Cl6CsSnTl [No. 216] was studied in LDA (remark: doubtful: it includes the strain energy of another functional's geometry), where its enthalpy of mixing ΔH_mix from the Fm-3m end members Tl2SnCl6 and Cs2SnCl6 equals 6.293 meV atom⁻¹. CsTl3Sn2Cl12 [P-4m2] was studied in r²SCAN+rVV10, where its enthalpy of mixing ΔH_mix from the Fm-3m end members Tl2SnCl6 and Cs2SnCl6 equals 3.233 meV atom⁻¹. Within LDA, Cl12Cs3Sn2Tl [No. 115] (remark: doubtful: it includes the strain energy of another functional's geometry) is found to have an enthalpy of mixing ΔH_mix from the Fm-3m end members Tl2SnCl6 and Cs2SnCl6 of 3.102 meV atom⁻¹.